DFT results

Crystal & Symmetry & Theory & B0 [GPa] \\
\hline
monoclinic Pt2ZnSi2 & #12 & PET-OMAD-S (machine-learned potential) & 154 \\
cubic InScPbCa & #216 & SOGGA & 51 \\
orthorhombic TiZr2HfN4 & #25 & SevenNet-l3i5 (machine-learned potential) & 267 \\
trigonal PbSrSO6 & #149 & SevenNet-l3i5+D3(BJ) (machine-learned potential) & 94 \\
tetragonal GaNiMg4 & #97 & PET-OMat-S (machine-learned potential) & 58 \\
Sc2Ir & I4/mmm & PBEsol & 89 \\
cubic In2NiPd & #225 & PBEsol & 137 \\
trigonal RhNaRb2H6 & #164 & MACE-MPA-0 (machine-learned potential) & 15 \\
cubic ScNaCs2H6 & #225 & LDA & 24 \\
trigonal Al2Mo3Ta3C4 & #164 & PET-OMat-S (machine-learned potential) & 207 \\
tetragonal AgPd8 & #139 & SevenNet-l3i5 (machine-learned potential) & 158 \\
tetragonal GaInMg6Sr & #99 & PET-OMat-S (machine-learned potential) & 35 \\
ZrPtGe2 & P4/nmm & MACE-MPA-0 (machine-learned potential) & 137 \\
CdZn3O4 & Amm2 & PBEsol & 120 \\
trigonal MoTi4S5Se5 & #156 & rVV10 & 42 \\
NaGaIn2I6 & R-3 & PET-MAD-S 1.6 (machine-learned potential) & 13 \\